Computed values

- Si diffusion along the Σ7 (21-30)[0001] symmetric tilt grain boundary in hcp Ru: r2SCAN (remark: this method missed its lab check) substitutional silicon energy relative to the most stable silicon state there 0.00 eV, relative stability of the Si_Ru–V_Ru pair (energy above the most stable Si state there) 0.69 eV, ΔE of the Si interstitial or interstitialcy vs. the most stable Si configuration there 0.90 eV
- interfacial diffusion of Si at the Rh(111)/α-quartz SiO2(0001) coincidence interface with O termination, periodic interface cell with 13:4 surface cells, 13.9° between the lattices, SiO2 strain -1.5% × -1.5%: PBEsol (remark: the same calculation in r2SCAN missed its lab check; an idealized interface) substitutional silicon energy relative to the most stable silicon state there 0.00 eV, relative stability of the Si_Rh–V_Rh pair (energy above the most stable Si state there) 2.29 eV
- Si diffusion along the Σ5 (210)[001] symmetric tilt grain boundary in fcc Rh: PBEsol (remark: the same calculation in r2SCAN missed its lab check) substitutional silicon energy relative to the most stable silicon state there 0.00 eV, relative stability of the Si_Rh–V_Rh pair (energy above the most stable Si state there) 1.22 eV, ΔE of the Si interstitial or interstitialcy vs. the most stable Si configuration there 0.09 eV